Q: What does HISS give for the RuPt$_{2}$ (001) surface (I4/mmm, No. 139) (17.5 Å film)?
A: The electronic density of states near the Fermi level (within about 0.2 eV) is 0.814 states/eV per atom.

Q: What does DFT (PBEsol) give for the Hf$_{2}$Zr$_{3}$N$_{4}$ (10-11) surface (P-3m1, No. 164) (10.9 Å film)?
A: The electronic density of states near the Fermi level (within about 0.2 eV) is 0.472 states/eV per atom.

Q: What does DFT (r2SCAN) give for a slab model of the (100) surface of dititanium carbide (about 10 Å thick, with Zr for the outermost Ti)?
A: The electronic density of states near the Fermi level (within about 0.2 eV) is 0.636 states/eV per atom, the spin polarization near the Fermi level is 6.84 % and the highest spin magnetic moment among all atomic sites is 0.242 μ_B.

Q: What does optB88-vdW give for SrPd$_{2}$In (P6$_{3}$/mmc, No. 194)?
A: The electronic density of states near the Fermi level (within about 0.2 eV) is 0.469 states/eV per atom.

Q: What does hybrid DFT (HSE06) give for the CaBe2Ge2-type SrPd$_{2}$Sb$_{2}$ (100) surface (6.9 Å film)?
A: The electronic density of states near the Fermi level (within about 0.2 eV) is 0.508 states/eV per atom.

Q: What does rev-vdW-DF2 give for the SrZn$_{2}$Sn$_{2}$ (100) surface (P2$_{1}$/m, No. 11) (18.7 Å film)?
A: The electronic density of states near the Fermi level (within about 0.2 eV) is 0.269 states/eV per atom.

Q: What does DFT (r2SCAN) give for the Ti$_{3}$TaIn$_{2}$C$_{2}$ (11-20) surface (P3m1, No. 156) (4.7 Å film)?
A: The electronic density of states near the Fermi level (within about 0.2 eV) is 0.671 states/eV per atom.

Task: estimate the hybrid DFT (HSE06) result for the (10-10) surface of rhombohedral Ni3Se2 (R32) (5.1 Å film).
Answer: electronic density of states near the Fermi level (within about 0.2 eV) 0.236 states/eV per atom

Task: estimate the DFT (LDA) result for the sodium ozonide (110) surface (Imm2, No. 44) (13.4 Å film) (remark: doubtful: the cells may differ in a second way, such as a distortion that only some of them made, so their differences needn't come from the stated change).
Answer: electronic density of states near the Fermi level (within about 0.2 eV) 0.287 states/eV per atom

Task: estimate the r2SCAN+rVV10 result for the FePt$_{2}$ (10-10) surface (P-62m, No. 189) (6.4 Å film).
Answer: electronic density of states near the Fermi level (within about 0.2 eV) 0.728 states/eV per atom, spin polarization near the Fermi level -55.27 % and highest spin magnetic moment among all atomic sites 3.479 μ_B

Q: What does rev-vdW-DF2 give for the HfPd$_{6}$Zn$_{5}$ (010) surface (Cmmm, No. 65) (12.0 Å film) (remark: doubtful)?
A: The electronic density of states near the Fermi level (within about 0.2 eV) is 0.559 states/eV per atom.

Q: What does DFT (r2SCAN) give for the Ni$_{2}$GaP (001) surface (P2$_{1}$/c, No. 14) (7.8 Å film)?
A: The electronic density of states near the Fermi level (within about 0.2 eV) is 0.516 states/eV per atom.

Task: estimate the hybrid DFT (HSE06) result for Ba$_{2}$LaAu (P4mm, No. 99).
Answer: electronic density of states near the Fermi level (within about 0.2 eV) 1.121 states/eV per atom and Fermi-surface average of v$_{F}$ 3.181 10⁵ m/s

Q: What does DFT (PBEsol) give for the Sc$_{2}$Co$_{2}$Si (010) surface (C2/c, No. 15) (10.0 Å film)?
A: The electronic density of states near the Fermi level (within about 0.2 eV) is 0.824 states/eV per atom.

Q: What does TM give for the PdGeBi (100) surface (C2/m, No. 12) (17.5 Å film)?
A: The electronic density of states near the Fermi level (within about 0.2 eV) is 0.394 states/eV per atom.

Task: estimate the DFT (PBEsol) result for the Co$_{6}$Pd (11-20) surface (R-3m, No. 166) (6.3 Å film).
Answer: electronic density of states near the Fermi level (within about 0.2 eV) 1.123 states/eV per atom, spin polarization near the Fermi level -73.47 % and highest spin magnetic moment among all atomic sites 1.946 μ_B

Task: estimate the DFT (r2SCAN) result for the CsPtF$_{6}$ (11-20) surface (R-3m, No. 166) (12.0 Å film).
Answer: electronic density of states near the Fermi level (within about 0.2 eV) 1.757 states/eV per atom

Task: estimate the mBEEF result for a sheet of TaSnS4 (C2/m) (1 layer).
Answer: electronic density of states near the Fermi level (within about 0.2 eV) 0.414 states/eV per atom

Q: What does DFT (PBEsol) give for the Mn$_{2}$TiS$_{4}$ (110) surface (C2/m, No. 12) (9.4 Å film)?
A: The electronic density of states near the Fermi level (within about 0.2 eV) is 0.618 states/eV per atom, the spin polarization near the Fermi level is -11.60 % and the highest spin magnetic moment among all atomic sites is 3.077 μ_B.

Task: estimate the r2SCAN+SOC result for the Sc$_{2}$AuAl$_{3}$ (10-10) surface (P6$_{3}$/mmc, No. 194) (9.3 Å film).
Answer: electronic density of states near the Fermi level (within about 0.2 eV) 0.817 states/eV per atom

Task: estimate the hybrid DFT (HSE06) result for the SrCuGe (110) surface (I4$_{1}$md, No. 109) (12.1 Å film).
Answer: electronic density of states near the Fermi level (within about 0.2 eV) 0.480 states/eV per atom

Q: What does hybrid DFT (HSE06) give for the ScZnSn (010) surface (Pnma, No. 62) (8.6 Å film)?
A: The electronic density of states near the Fermi level (within about 0.2 eV) is 0.440 states/eV per atom.

Task: estimate the r2SCAN+SOC result for the TiPd$_{2}$In (11-20) surface (P6$_{3}$/mmc, No. 194) (8.7 Å film).
Answer: electronic density of states near the Fermi level (within about 0.2 eV) 0.701 states/eV per atom

Q: What does DFT (PBEsol) give for the (100) surface of D023 MgAg3 (I4/mmm) (8.1 Å film)?
A: The electronic density of states near the Fermi level (within about 0.2 eV) is 0.291 states/eV per atom.